First-principles data

Crystal, System, Functional, Remark, Result
bare Pt(111), "ordered monolayer of the phosphonic acid C11H25O4P (R-PO(OH)2 → RPO3H* + ½ H2, R = 11-hydroxyundecyl), 4.28 molecules per nm², 2 per cell", optB88-vdW on rev-vdW-DF2 geometries, not checked against measurements, "average reaction energy per adsorbate (uncoated surface and gas as reference, negative = favourable) -2.23 eV"
bare Ag(111) surface, "ordered monolayer of the amine C12H27N (R-NH2 → RNH2*, R = dodecyl), 3.97 × 10¹⁴ molecules/cm², 2 per cell", BEEF-vdW on rev-vdW-DF2 geometries, not checked against measurements, "average reaction energy per adsorbate (uncoated surface and gas as reference, negative = favourable) -0.88 eV; WF of the uncoated surface 4.67 eV"
bare Ta(110) surface, "ordered monolayer of the carboxylic acid C7HF5O2 (R-COOH → RCOO* + ½ H2, R = pentafluorophenyl), 3.72 × 10¹⁴ molecules/cm², 2 per cell", BEEF-vdW on rev-vdW-DF2 geometries, "not checked against measurements; a carboxylate has bent over, and binds through its carbon too", "average reaction energy per adsorbate (uncoated surface and gas as reference, negative = favourable) -3.28 eV"
bare Ru(0001) surface, "ordered monolayer of the alcohol C10H5F17O (R-OH → RO* + ½ H2, R = 1H,1H,2H,2H-perfluorodecyl), 2.65 × 10¹⁴ molecules/cm², 1 per cell", r2SCAN+rVV10 on rev-vdW-DF2 geometries, not checked against measurements, "average reaction energy per adsorbate (uncoated surface and gas as reference, negative = favourable) -1.74 eV; WF of the uncoated surface 5.18 eV"
H-passivated Ge(111) surface with one H per top-layer Ge, "ordered monolayer of the alkyne C8H6 (Ge-H* + R-C≡CH → Ge-CH=CHR*, R = phenyl), 4.81 × 10¹⁴ molecules/cm², 2 per cell", BEEF-vdW on rev-vdW-DF2 geometries, not checked against measurements, "average reaction energy per adsorbate (uncoated surface and gas as reference, negative = favourable) -1.88 eV"
bare rutile TiO2(110), "ordered monolayer of the amine C18H39N (R-NH2 → RNH2*, R = octadecyl), 3.49 molecules per nm², 2 per cell", BEEF-vdW on rev-vdW-DF2 geometries, not checked against measurements; sensitive to the slab's thickness, "average reaction energy per adsorbate (uncoated surface and gas as reference, negative = favourable) -1.83 eV"
clean Ta-terminated θ-TaN(0001), "ordered monolayer of the amine C10H6F17N (R-NH2 → RNH2*, R = 1H,1H,2H,2H-perfluorodecyl), 3.84 × 10¹⁴ molecules/cm², 2 per cell", r2SCAN+rVV10 on rev-vdW-DF2 geometries, "not checked against measurements; the uncoated surface has a lower, rebuilt form", "average reaction energy per adsorbate (uncoated surface and gas as reference, negative = favourable) -2.11 eV"
bare TiN(100), "ordered monolayer of the alcohol C10H5F17O (R-OH → RO* + ½ H2, R = 1H,1H,2H,2H-perfluorodecyl), 3.74 molecules per nm², 2 per cell", rev-vdW-DF2, not checked against measurements, "average reaction energy per adsorbate (uncoated surface and gas as reference, negative = favourable) -1.89 eV; areal reaction energy ΔE/A (uncoated surface and gas as reference, ΔE < 0 favorable) -7.1 eV/nm²; WF of the uncoated surface 3.18 eV"
bare (110) surface of RuAl, "ordered monolayer of the alkyne C20H38 (R-C≡CH → RCC* + ½ H2, R = octadecyl), 3.99 × 10¹⁴ molecules/cm², 1 per cell", BEEF-vdW on rev-vdW-DF2 geometries, not checked against measurements; r2SCAN+rVV10's magnetism here may be an artefact, "average reaction energy per adsorbate (uncoated surface and gas as reference, negative = favourable) -2.83 eV; WF of the uncoated surface 4.91 eV"
bare (10-10) surface of AlN, "ordered monolayer of the alcohol C18H38O (R-OH → RO* + H*, R = octadecyl, H* on a surface anion), 2.59 × 10¹⁴ molecules/cm², 2 per cell", BEEF-vdW on rev-vdW-DF2 geometries, not checked against measurements, "average reaction energy per adsorbate (uncoated surface and gas as reference, negative = favourable) -4.15 eV"
bare Ir(111) surface, "ordered monolayer of the alkyne C10H18 (R-C≡CH → RCC* + ½ H2, R = octyl), 5.24 × 10¹⁴ molecules/cm², 1 per cell", rev-vdW-DF2, not checked against measurements; a thicker slab probably binds a little more strongly, "average reaction energy per adsorbate (uncoated surface and gas as reference, negative = favourable) -2.04 eV; areal reaction energy ΔE/A (uncoated surface and gas as reference, ΔE < 0 favorable) -10.7 eV/nm²"
"rutile SnO2, clean (110) surface", "ordered monolayer of the thiol C11H24OS (R-SH → RS* + H*, R = 11-hydroxyundecyl, H* on a surface anion), 4.66 × 10¹⁴ molecules/cm², 2 per cell", optB88-vdW on rev-vdW-DF2 geometries, not checked against measurements; sensitive to the slab's thickness, "average reaction energy per adsorbate (uncoated surface and gas as reference, negative = favourable) -2.60 eV"
bare Re(0001) surface, "ordered monolayer of the thiol C8H18S (R-SH → RS* + ½ H2, R = octyl), 4.36 × 10¹⁴ molecules/cm², 2 per cell", optB88-vdW on rev-vdW-DF2 geometries, not checked against measurements, "average reaction energy per adsorbate (uncoated surface and gas as reference, negative = favourable) -2.78 eV"
"ZrO2(-111) (monoclinic, clean surface)", "ordered monolayer of the sulfonic acid C6H6O3S (R-SO3H → RSO3* + H*, R = phenyl, H* on a surface anion), 4.51 × 10¹⁴ molecules/cm², 2 per cell", rev-vdW-DF2, not checked against measurements, "average reaction energy per adsorbate (uncoated surface and gas as reference, negative = favourable) -2.46 eV; areal reaction energy ΔE/A (uncoated surface and gas as reference, ΔE < 0 favorable) -11.1 eV/nm²"
bare (100) surface of TiC, "ordered monolayer of the phosphonic acid C8H19O3P (R-PO(OH)2 → RPO3H* + ½ H2, R = octyl), 3.06 × 10¹⁴ molecules/cm², 2 per cell", BEEF-vdW on rev-vdW-DF2 geometries, not checked against measurements, "average reaction energy per adsorbate (uncoated surface and gas as reference, negative = favourable) -1.81 eV; WF of the uncoated surface 4.65 eV"
bare Ti(0001) surface, "ordered monolayer of the amine C10H6F17N (R-NH2 → RNH2*, R = 1H,1H,2H,2H-perfluorodecyl), 2.25 × 10¹⁴ molecules/cm², 1 per cell", BEEF-vdW on rev-vdW-DF2 geometries, "not checked against measurements; r2SCAN+rVV10's magnetism here may be an artefact; without spin, though the layer may be magnetic", "average reaction energy per adsorbate (uncoated surface and gas as reference, negative = favourable) -1.74 eV"
bare Co(0001) surface, "ordered monolayer of the phosphonic acid C12H24F3O3P (R-PO(OH)2 → RPO3H* + ½ H2, R = 12,12,12-trifluorododecyl), 4.76 × 10¹⁴ molecules/cm², 1 per cell", rev-vdW-DF2, not checked against measurements, "average reaction energy per adsorbate (uncoated surface and gas as reference, negative = favourable) -2.56 eV; areal reaction energy ΔE/A (uncoated surface and gas as reference, ΔE < 0 favorable) -12.2 eV/nm²; WF of the uncoated surface 5.22 eV"
bare Cu(110) surface, "ordered monolayer of the phosphonic acid C18H39O3P (R-PO(OH)2 → RPO3H* + ½ H2, R = octadecyl), 3.72 × 10¹⁴ molecules/cm², 1 per cell", BEEF-vdW on rev-vdW-DF2 geometries, not checked against measurements; a thicker slab binds a little more weakly, "average reaction energy per adsorbate (uncoated surface and gas as reference, negative = favourable) -2.50 eV"
bare Rh(111) surface, "ordered monolayer of the alkyne C10H18 (R-C≡CH → RCC* + ½ H2, R = octyl), 4.6 × 10¹⁴ molecules/cm², 2 per cell", rev-vdW-DF2, not checked against measurements, "average reaction energy per adsorbate (uncoated surface and gas as reference, negative = favourable) -2.62 eV; areal reaction energy ΔE/A (uncoated surface and gas as reference, ΔE < 0 favorable) -12.0 eV/nm²; WF of the uncoated surface 5.46 eV"
uncoated beta-Ga2O3(010), "ordered monolayer of the sulfonic acid C12H26O3S (R-SO3H → RSO3* + H*, R = dodecyl, H* on a surface anion), 1.46 × 10¹⁴ molecules/cm², 1 per cell", optB88-vdW on rev-vdW-DF2 geometries, "not checked against measurements; the uncoated surface has a lower, rebuilt form", "average reaction energy per adsorbate (uncoated surface and gas as reference, negative = favourable) -4.69 eV"
bare (110) surface of NiAl, "ordered monolayer of the phosphonic acid C7H9O3P (R-PO(OH)2 → RPO3H* + ½ H2, R = benzyl), 4.33 × 10¹⁴ molecules/cm², 2 per cell", r2SCAN+rVV10 on rev-vdW-DF2 geometries, not checked against measurements, "average reaction energy per adsorbate (uncoated surface and gas as reference, negative = favourable) -2.70 eV; WF of the uncoated surface 4.86 eV"
bare Nb(110) surface, "ordered monolayer of the phosphonic acid C4H11O3P (R-PO(OH)2 → RPO3H* + ½ H2, R = butyl), 5.21 × 10¹⁴ molecules/cm², 2 per cell", rev-vdW-DF2, not checked against measurements, "average reaction energy per adsorbate (uncoated surface and gas as reference, negative = favourable) -3.19 eV; areal reaction energy ΔE/A (uncoated surface and gas as reference, ΔE < 0 favorable) -16.6 eV/nm²; WF of the uncoated surface 4.69 eV"
bare Ni(111) surface, "ordered monolayer of the thiol C11H25NS (R-SH → RS* + ½ H2, R = 11-aminoundecyl), 5.5 × 10¹⁴ molecules/cm², 2 per cell", optB88-vdW on rev-vdW-DF2 geometries, not checked against measurements, "average reaction energy per adsorbate (uncoated surface and gas as reference, negative = favourable) -3.01 eV"